| Compound | Symmetry | System | Method | Remark | Result |
|---|---|---|---|---|---|
| tetragonal CuCd2GaTe4 | I-4, No. 82 | - | HSE06 | - | calculated minimum direct band gap 1.26 eV; calculated E_gap with SO coupling 1.00 eV |
| tetragonal Li2CdTiO4 | I-4m2, No. 119 | - | r2SCAN | - | formation energy per atom -2.33 eV per atom |
| hexagonal RaAg | P63/mmc, No. 194 | - | r2SCAN+rVV10 | - | density 6.40 g/cm^3; formation energy ΔEcp relative to the most competing phases 12 meV per atom; cohesive energy 2.59 eV per atom; DOS at the Fermi level 0.48 per eV per atom |
| Mg2PdGa3 | Cm | (111) surface | r2SCAN | - | surface formation energy 0.85 J/m2 |
| witherite (BaCO3) | Pnma | - | HSE06 | - | calculated minimum direct band gap 6.28 eV |
| Gd4NiTe2 | Pnma | - | r2SCAN | - | formation energy per atom -1.01 eV per atom |
| B2 YCu | - | - | r2SCAN+rVV10 | - | modulus of elasticity in shear 39 GPa; Young's modulus 100 GPa |
| tetragonal TmAgS2 | I41md, No. 109 | - | r2SCAN | - | density 6.66 g/cm^3; formation energy ΔEcp relative to the most competing phases 18 meV per atom |
| orthorhombic Cs2Zn3S4 | Ibam, No. 72 | - | the study of doping limits (r2SCAN+rVV10, against HSE06's band edges) | - | n-type doping limit below the conduction band minimum 0.97 eV; p-type doping limit above the VBM 0.57 eV |
| triclinic Mn3Fe9Rh | P1, No. 1 | - | r2SCAN | - | formation energy per atom 0.05 eV per atom |
| orthorhombic LiNiSbO4 | Imma, No. 74 | start: r²SCAN | G0W0 from r2SCAN | - | r2SCAN+G0W0 band gap 3.33 eV; G0W0/r2SCAN lowest spin-allowed direct bandgap 3.33 eV; energy separation between spin-up and spin-down conduction band edges from one-shot GW on r2SCAN 0.00 eV; spin splitting ΔE_VBM (G₀W₀/r²SCAN) 0.00 eV |
| orthorhombic ZrO2 | Pca21, No. 29 | Cr substitutional on Zr | the study of a defect (r2SCAN, against HSE06's band edges) | - | defect formation enthalpy at mid-gap EF under the growth conditions most favourable to the defect 0.73 eV |
| MgHf5N6 | C2/m | (10-1) surface | r2SCAN | - | electron work function 1.83 eV |
| tetragonal BaZnBi2(001) | I4/mmm, No. 139 | sites: 1 | RPA, on RPBE's structures | relaxed again to a volume 9% larger than its try's | H adsorption energy (RPA) -0.39 eV |
| Ti3IrO | I4/mcm | - | r2SCAN | - | formation energy per atom -1.59 eV per atom |
| tetragonal Ta4W | I4/m, No. 87 | - | r2SCAN | - | density 17.15 g/cm^3; formation energy ΔEcp relative to the most competing phases 1 meV per atom; cohesive energy 8.01 eV per atom; DOS at the Fermi level 1.01 per eV per atom |
| orthorhombic CuNiCoS4 | Imma, No. 74 | - | r2SCAN+rVV10 | - | K0 123 GPa |
| tetragonal ordered Ge0.75Si0.25 | P-4m2, No. 115 | Fe substitutional on Ge | the study of a defect (r2SCAN, against HSE06's band edges) | - | defect formation enthalpy at mid-gap EF under the growth conditions most favourable to the defect 2.90 eV; E_form (lowest-energy defect site, midgap EF, growth conditions favouring the defect) 2.90 eV |
| GeSb2Te4 | R3m | - | vdW-DF-cx | - | atomic volume 30.3 Å³/atom |
| tetragonal Ti5Si3 | I4/mcm, No. 140 | - | r2SCAN | - | net magnetic moment μ 0.00 Bohr magnetons per atom |
| monoclinic TiTa2Se4 | C2/m, No. 12 | - | PBEsol | - | K0 100 GPa |
| argutite (GeO2) | - | neutral missing O atom | HSE06 | - | total magnetic moment change ΔM upon vacancy formation 0.00 μ_B |
| La2Cu2Al | Immm | (001) surface | r2SCAN+rVV10 | - | electron work function 2.16 eV |
| tetragonal Sc2Ni3IrSi4 | P4mm, No. 99 | - | r2SCAN | - | density 6.66 g/cm^3; formation energy ΔEcp relative to the most competing phases 52 meV per atom; cohesive energy 5.61 eV per atom; DOS at the Fermi level 0.57 per eV per atom |
| tetragonal Ca2Pd4As3 | I-4m2, No. 119 | - | r2SCAN, harmonic | - | minimum optical phonon frequency at q = 0 (r2SCAN, imaginary given as negative) 50 1/cm; largest vibrational wavenumber at the Brillouin-zone centre (r2SCAN, LO shift omitted) 277 1/cm; minimum r2SCAN phonon frequency at cell-doubling zone-boundary points (negative if imaginary) 25 1/cm; softest unstable phonon frequency calculated with the r2SCAN functional (negative, or 0 if there is none) 0 1/cm; ω_max (r2SCAN) 277 1/cm; average phonon frequency (r2SCAN) 142 1/cm |
| orthorhombic Er2CoGe6 | Cmce, No. 64 | - | r2SCAN+rVV10 | 4f moments left out | net magnetic moment μ 0.00 Bohr magnetons per atom |
| wurtz-stannite Li2CdSnS4 | - | - | r2SCAN+rVV10 | - | density 3.45 g/cm^3; formation energy ΔEcp relative to the most competing phases -11 meV per atom; cohesive energy 3.55 eV per atom |
| orthorhombic BaSrAuGe3 | Fmmm, No. 69 | - | r2SCAN | - | mean formation energy of a set of vacancies 1.47 eV |
| monoclinic MgInF5 | C2/c, No. 15 | - | r2SCAN | - | elongation of the Wulff shape 1.59; ECS flatness 1.05; area fraction of the dominant facet family in the Wulff shape 46 %; mean surface energy of the equilibrium morphology 0.57 J/m2; energy of formation of a 5 nm nanocrystal -3.161 eV per atom; Wulff shape sphericity Ψ 0.88 |
| rhombohedral BiSc3Te2 | R-3m, No. 166 | - | r2SCAN | - | atomic volume 26.2 Å³/atom |
| orthorhombic Sr4Mn3O10 | Cmce, No. 64 | - | r2SCAN+U | - | density 5.24 g/cm^3; formation energy ΔEcp relative to the most competing phases 4 meV per atom |
| tetragonal Cu2InBS4 | I-4, No. 82 | - | a calculation of effective masses (r2SCAN on HSE06's structure, without spin-orbit coupling) | - | electron effective mass in the lightest direction 0.24 m₀; electron effective mass in the heaviest direction 0.26 m₀; electron density-of-states effective mass 0.23 m₀; vertical energy gap from the conduction band edge to the next band up 0.85 eV; closest approach in energy of the next band to the lowest conduction band in the vicinity of the CBM 0.77 eV; energy of the lowest opposite-spin conduction state above the conduction band minimum 0.00 eV |